Within PBE0-D3(BJ)//ωB97X-D3(BJ), gaseous SnH(NMe2)2 (name: bis(dimethylamido)hydridotin) (remark: not checked against measurements) is found to have a VIE of 6.75 eV, an AIE of 6.35 eV, an EA (vertical) of 1.19 eV, an adiabatic electron affinity (AEA) of 1.92 eV and a vertical detachment energy (VDE) of the anion of 2.22 eV. Within HSE06 on r2SCAN geometries, an O atom (neighbours Zn at 1.86 Å (which has 4 O), Zn at 1.90 Å (4 O), Zn at 1.92 Å (4 O); 3.65 Å from the defect) at interstitial H (charge -1; as H on metal; nearest metals Zn at 1.7 Å, Zn at 1.7 Å, Zn at 2.5 Å, Zn at 2.7 Å and Zn at 2.8 Å) in amorphous In-Zn-O with In:Zn = 1:3 (remark: such values missed their lab check; a learned potential made the glass; usually not the lowest form at this charge) is found to have an oxygen-17 quadrupolar coupling C_Q of 5.02 MHz and an EFG asymmetry parameter η of 0.22. the Σ59 (553)[1-10] symmetric tilt grain boundary in diamond-cubic C was studied in r²SCAN (remark: not checked against measurements), where its work of separation from the relaxed surface energies of the pristine crystal equals 5.72 J m-2 and its work of separation of the perfect crystal along the grain boundary planes equals 7.99 J m-2. An O atom (bonded to 2 In and 2 Zn; 2.82 Å from the defect) at an O vacancy (charge +2; the missing O was bonded to 2 In and 1 Zn; nearest metals Zn at 2.0 Å, In at 2.0 Å, In at 2.6 Å, Ga at 3.1 Å and Ga at 3.2 Å) in melt-quenched amorphous InGaZnO4 (quench rate 270 K/ps) was studied in HSE06 on r2SCAN geometries (remark: such values missed their lab check; a learned potential made the glass), where its oxygen-17 quadrupolar coupling C_Q equals 3.59 MHz. Within r2SCAN+rVV10//rev-vdW-DF2, Ni(111) with adsorbed CHCN (remark: the same calculation in rev-vdW-DF2 missed its lab check) is found to have a formation energy referenced to gas-phase CH4, NH3 and H2 of 3.74 eV. Within RPBE//r2SCAN+rVV10, the etch step *ZrF4 + HCl(g) → *ZrF4-Cl + H (on 1 O) (HCl splitting its H-Cl bond) on fluorinated monoclinic ZrO2(-111), with 18.0 F per nm² (at a site with one Zr that starts bonded to O at 1.97, O at 1.99, O at 2.24, F at 2.02, F at 2.07, F at 2.16 and F at 2.36 Å, 1.33 nm² cell) (remark: not checked against measurements; a lower path may exist; the saddle may be that of another motion; the surface is metastable, as it has a lower form) is found to have an activation barrier relative to the adsorbed reactants of 2.03 eV, an energy of the transition state with respect to the infinitely separated reactants of 2.25 eV and an overall forward barrier (maximum energy rise between any two states in reaction order) of 2.26 eV. tetragonal SrRu2Ge2 [I4/mmm, tetragonal] (r²SCAN geometry) was studied in HSE, where its ⟨vF⟩ equals 4.99 ×10⁵ m/s. the gas-phase reaction IrCp(C2H4)(CO) → IrCp(C2H4) + CO was studied in a collision-limit estimate on ωB97M(2)//PBE0-D3(BJ) (remark: not checked against measurements), where its upper bound on log10(k∞/s⁻¹) at 200 °C equals -10.2, its upper bound on log10(k∞/s⁻¹) at 300 °C equals -5.3 and its upper bound on log10(k∞/s⁻¹) at 400 °C equals -1.8. Within rev-vdW-DF2, an ordered monolayer of the carboxylic acid C19H38O2 (R-COOH → RCOO* + ½ H2, R = octadecyl) on clean Mo(110) (remark: not checked against measurements; a small difference, which magnifies errors; at one density or more, a carboxylate has bent over, and binds through its carbon too) is found to have a reaction energy per additional molecule as coverage goes from 3.58 to 4.09 nm⁻² (negative if favourable) of -2.9 eV and a reaction energy per additional molecule as coverage goes from 4.09 to 4.77 nm⁻² (negative if favourable) of -2.8 eV. The Ge_Ga-Va_Ga complex in hexagonal GaN (charge +1, spin 3/2, about C1 symmetry, nucleus: N with 3 Ga at 1.92 to 1.94 Å, 3.6 Å from the atom with the most spin, mean of 2 alike) was studied in HSE (remark: the ground state is unsure), where its net p-electron spin within the atom's projector augmented-wave sphere equals 0.544 electrons. Within GGA-PBEsol, randomly distributed O interstitials in cubic NiAl [Pm-3m, cubic] (concentration of 6.1 per 100 host sites) (remark: not fully relaxed) is found to have an rms displacement u_rms of atoms from their lattice sites of 0.18 Å, a largest principal strain against the perfect crystal at equal volume (in any cell, uncertain by up to 2 points) of 0.5 %, an average number of aluminum atoms coordinating an interstitial of 2.2 and an average number of nickel atoms coordinating an interstitial of 2. pseudomorphic Ir on Pt(100) was studied in RPBE (remark: the same calculation in r2SCAN+rVV10 missed its lab check on wetting), where its energy change per atom on transferring metal from its unstrained bulk to monolayer 1 (negative when it wets) equals 0.72 eV, its incremental formation energy per atom of layer 2 vs. unstrained bulk metal equals -0.14 eV, its incremental formation energy per atom of layer 3 vs. unstrained bulk metal equals 0.05 eV, its change in surface free energy from the first ML at 0 K, with the metal chemical potential set to the bulk metal equals 1.44 J m-2, its binding energy per atom of the first monolayer relative to free atoms (positive = bound) equals 5.81 eV and its energy per film atom to move the first monolayer from on top of the substrate to just below its top layer equals -0.59 eV. Within r2SCAN+rVV10, an unsupported 5-cation-layer (101) slab cleaved from ferroelectric o-Hf0.5Zr0.5O2 (Pca21) (clean slab, c as the polar axis, Hf layers alternating with Zr layers) (remark: not checked against measurements; it may have no barrier to the lower form; only metastable) is found to have an average metal–oxygen bond distance for O bonded to 2 cations at the negatively poled surface of 2.02 Å, a mean Bader charge qB of oxygen with 2 cation neighbours at the negatively polarised face of -1.27 e, an average metal–oxygen bond distance for O bonded to 3 cations at the negatively poled surface of 2.11 Å and a mean Bader charge qB of oxygen with 3 cation neighbours at the negatively polarised face of -1.28 e. Within transition-state theory on rev-vdW-DF2//r2SCAN+rVV10, the reaction HCOOH → O2CH* + H* (by O-H scission) on amorphous HfO2 with 6.7 OH/nm² (in-plane cell area 1.19 nm², pressure of the gas 10 Pa) (remark: this method missed its lab check on sticking probabilities; one patch of a glass that a learned potential made; other bonds change too; the product can fall back, so it assumes a further step that takes 1 s; the saddle may be that of another motion; with estimated vibrations) is found to have a lg(r_net / s⁻¹) per site, competing pathways excluded, T = 150 °C of 1.9, a lg(r_net / s⁻¹) per site, competing pathways excluded, T = 250 °C of -1.0, a lg(r_net / s⁻¹) per site, competing pathways excluded, T = 350 °C of -3.0 and a lg(r_net / s⁻¹) per site, competing pathways excluded, T = 450 °C of -4.4. SiC(ads) → C(ads) + Si(ads) over Al-terminated Al3Ta (110) was studied in harmonic transition-state theory on optB88-vdW//rev-vdW-DF2 (remark: the same calculation in rev-vdW-DF2 missed its lab check on barriers), where its log10(k1/s⁻¹), forward step, T = 200 °C equals -1.2, its log10(k1/s⁻¹), forward step, T = 300 °C equals 1.2, its log10(k1/s⁻¹), forward step, T = 400 °C equals 2.9 and its log10 of the reverse rate coefficient in s⁻¹ per surface site at 300 °C, for unit coverages of the reacting species equals 12.3. O2 on Ni/Si-terminated NiSi(111) was studied in r2SCAN+rVV10//rev-vdW-DF2 (remark: the same calculation in rev-vdW-DF2 missed its lab check on binding energies), where its G_ads (harmonic), 10 Pa, 200 °C equals -1.96 eV, its G_ads (harmonic), 10 Pa, 300 °C equals -1.72 eV and its G_ads (harmonic), 10 Pa, 400 °C equals -1.47 eV.